Computed values

With revPBE+D3(BJ), we obtain for a 2D slab of BiSbSeTe₂ in R3m (2 layers thick) a computed Eg (direct) of 0.508 eV.

With PET-MAD-S 1.6 (machine-learned potential), we obtain for GeSSe in P2₁/m (remark: doubtful: it includes the strain energy of another functional's geometry) a ΔHf of -0.21 eV per atom.

With PET-OMat-S (machine-learned potential), we obtain for a neutral Si vacancy (site 4 of 4) in ZrTiSi4 in Amm2 (54-atom cell, from the pure elements) an E_f of 1.46 eV.

With DFT (LDA), we obtain for α-V₂O₅ in Pmmn an electron effective mass m* of 2.79 m0.

With MACE-MPA-0 (machine-learned potential), we obtain for ordered Sn₀.₂₅Ge₀.₇₅ in P3m1 a volume per atom of 26.3 A^3/atom.

With HSE06@PBE, we obtain for Cs₂SnBr₂I₄(110) surface in Imm2 (slab thickness = 13.2 Å) a VBM depth below vacuum of 6.29 eV.

With HSE06@PBE, we obtain for a 2D slab of BiSb₃Se₂Te₄ in Pm (2 layers thick) a computed band gap of 0.64 eV.

Calculations on a neutral As vacancy in C2As2Te in P-3m1 (35-atom cell) with DFT (LDA) yield a mean density of states in a window of roughly ±0.4 eV centred on EF of 0.268 states/eV per atom.

With DFT (PBE), we obtain for ordered Ta₀.₅Nb₀.₅As₀.₅P₀.₅(100) surface in Imm2 (slab thickness = 10.1 Å) (remark: doubtful: it includes the strain energy of another functional's geometry) a surface energy per unit area of 2.35 J/m².

Calculations on ordered Na₀.₅Li₀.₅NbO₃ in R3 with DFT (PBE) yield a ΔHf of -2.59 eV per atom.

Calculations on TaTi(110) surface in Pm3̄m (slab thickness = 6.9 Å) with rev-vdW-DF2 (remark: doubtful: it includes the strain energy of another functional's geometry) yield a surface energy per unit area of 2.21 J/m².

Calculations on a neutral P self-interstitial in Ga₄NP₃ in P4̄m2 (supercell of 32 atoms) with DFT (LDA) yield a net spin magnetization integrated over the cell of 0.926 μB and a maximum local spin moment of 0.182 μB.

With GLLB-SC, we obtain for the (110) surface of rock-salt PbSe in Fm-3m (8.7 Å film) a computed band gap of 2.13 eV. When bulk PbSe (rocksalt, Fm-3m) is measured, the band gap is 0.26 eV (direct).

With DFT (r2SCAN), we obtain for IrTeSe in Cm a mean density of states in a window of roughly ±0.4 eV centred on EF of 0.235 states/eV per atom and a mixing energy relative to IrTe₂ and IrSe₂ in the C2/m structure of 20.10 meV/atom.

Calculations on As-site Si in rock-salt AlAs (1 in every 27 substituted) with DFT (LDA) (remark: doubtful: it includes the strain energy of another functional's geometry) yield a substitution energy E_sub of 1.31 eV.

With HSE06+D3(BJ)-ATM, we obtain for a neutral missing O atom (site 7 of 8) in Al₂TaVO₈ in Cm (supercell of 36 atoms) (remark: doubtful) a computed width of the largest electronic gap close to EF of 1.349 eV.